DFT results

CuPN2 (space group I-42d) was studied in r2SCAN+SOC, where its theoretical widest gap in the density of states around EF equals 2.121 eV and its theoretical HOMO-LUMO gap equals 2.121 eV.

The point defect Y(Bi) in paraguanajuatite (Bi2Se3) (1/14 substitution) was studied in r2SCAN+rVV10, where its theoretical widest gap in the density of states around EF equals 0.921 eV and its theoretical HOMO-LUMO gap equals 0.921 eV. When undoped Bi2Se3 (rhombohedral, R-3m) is measured, the band gap is 0.3 eV (single crystal).

The point defect Hf(i) (q = 0) in HfWO5 (space group No. 12) (28 atoms/cell) was studied in PBE0, where its theoretical widest gap in the density of states around EF equals 2.719 eV.

Within HSE06, F substituting for O (site 4 of 4) in HfSn3O8 (space group P2) (1 in 16) is found to have a theoretical widest gap in the density of states around EF of 3.380 eV and a theoretical HOMO-LUMO gap of 0.000 eV.